Within PW91+U, an isolated sheet of orthorhombic chromium sulfide bromide (Pmmn) (2 layers) is found to have a largest local magnetic moment (spin contribution) of 2.989 μ_B.

Sb6SSe4Te4 (Cm) was studied in rVV10, where its calculated direct band gap equals 0.187 eV.